{"compound": "Cr₃Ni", "space_group": "Pm-3n, No. 223", "system": "+1% biaxial strain in the (001) plane, other dimensions held", "method": "MEAM (force field)", "strain energy E_s [meV atom⁻¹]": 3.787, "mean in-plane normal stress in the tension-positive convention [GPa]": 4.870}
{"compound": "MgAuSb", "space_group": "F-43m", "system": "-1% biaxial strain in the (001) plane", "method": "PET-OMAD-S (machine-learned potential)", "strain energy E_s [meV atom⁻¹]": 0.943, "mean in-plane normal stress in the tension-positive convention [GPa]": -0.693}
{"compound": "akimotoite (MgSiO₃)", "system": "+1.5% biaxial strain in the (11-20) plane", "method": "rigid-ion Morse (force field)", "strain energy E_s [meV atom⁻¹]": 3.604, "mean in-plane normal stress in the tension-positive convention [GPa]": 3.899}
{"compound": "RbLiSe", "space_group": "P4/nmm", "system": "+2.4% uniaxial strain along [100], other dimensions held", "method": "rev-vdW-DF2", "strain energy E_s [meV atom⁻¹]": 2.098, "uniaxial stress (+ tensile, − compressive) [GPa]": 1.013}
{"compound": "SrWO₄", "space_group": "P2/c, No. 13", "system": "+3% uniaxial strain along [001]", "method": "MACE-MPA-0+D3(BJ) (machine-learned potential)", "strain energy E_s [meV atom⁻¹]": 4.870, "uniaxial stress (+ tensile, − compressive) [GPa]": 3.699}
{"compound": "Pb₇S₃Se₃Te", "space_group": "R3m, No. 160", "system": "+2% biaxial strain in the (0001) plane", "method": "r²SCAN", "strain energy E_s [meV atom⁻¹]": 5.198, "mean in-plane normal stress in the tension-positive convention [GPa]": 1.447}
{"compound": "WCrNi", "space_group": "Imma, No. 74", "system": "-1% biaxial strain in the (010) plane", "method": "PET-MAD-S 1.6 (machine-learned potential)", "strain energy E_s [meV atom⁻¹]": 2.790, "mean in-plane normal stress in the tension-positive convention [GPa]": -3.560}
{"compound": "Mg₂MoInO₆", "space_group": "R3, No. 146", "system": "+2% biaxial strain in the (0001) plane, other dimensions held", "method": "MACE-MPA-0 (machine-learned potential)", "strain energy E_s [meV atom⁻¹]": 10.23, "mean in-plane normal stress in the tension-positive convention [GPa]": 6.771}
{"compound": "TiGa₇", "space_group": "Fm-3m, No. 225", "system": "-1% biaxial strain in the (001) plane", "method": "MACE-MPA-0 (machine-learned potential)", "strain energy E_s [meV atom⁻¹]": 1.109, "mean in-plane normal stress in the tension-positive convention [GPa]": -1.060}
{"compound": "rhombohedral BiAlO₃", "system": "+1.2% uniaxial strain along [11-20]", "method": "PBEsol", "strain energy E_s [meV atom⁻¹]": 1.015, "uniaxial stress (+ tensile, − compressive) [GPa]": 2.713}
{"compound": "Zr₃PdNiCuAl₃", "space_group": "P-6, No. 174", "system": "+0.75% biaxial strain in the (11-20) plane", "method": "MACE-MPA-0 (machine-learned potential)", "strain energy E_s [meV atom⁻¹]": 0.960, "mean in-plane normal stress in the tension-positive convention [GPa]": 1.202}
{"compound": "Ir₂Ni₂Ge₃Si", "space_group": "Pm, No. 6", "system": "-1.5% biaxial strain in the (010) plane", "method": "PET-MAD-S 1.6 (machine-learned potential)", "strain energy E_s [meV atom⁻¹]": 5.400, "mean in-plane normal stress in the tension-positive convention [GPa]": -3.852}